crystal & symmetry & system & theory & result \\
\hline
YCo2Ga2 & I4/mmm & Ta substituting for Y, 1 in 5 & DFT-HSE06 & substitution energy 2.9 eV \\
SrMgIn2Al & I-4m2 & neutral Al vacancy, 25-atom cell, from the pure elements & DFT-PBEsol & formation energy 1.3 eV \\